Simulation summary

compound	system	theory	remark	lower limit of log10 of the uptake-rate ratio W(110)/SiO₂ at 150 °C	lower limit of log10 of the uptake-rate ratio W(110)/SiO₂ at 250 °C	lower limit of log10 of the uptake-rate ratio W(110)/SiO₂ at 350 °C	upper end of the range of log10(rate on W(110) / rate on SiO₂) for uptake at 150 °C	upper end of the range of log10(rate on W(110) / rate on SiO₂) for uptake at 250 °C	upper end of the range of log10(rate on W(110) / rate on SiO₂) for uptake at 350 °C
clean W(110) compared with amorphous SiO₂ with an OH density of 4.1 nm⁻²	initial uptake of trimethylaluminium after the inhibitor aniline (100 Pa; a full layer wherever it stays), at 10 Pa precursor	transition-state theory on rev-vdW-DF2//r2SCAN+rVV10 (no better than guessing on published processes)	this method missed its lab check on sticking probabilities; first steps on ideal surfaces, not a film's selectivity; one patch of a glass that a learned potential made; the limits are for a further step that takes 1 s or no time; the slab has a lower form; this approach missed its lab check on selectivity; uptake on W(110) is rough	-1.6	-5.0	-7.3	0.0	0.0	0.0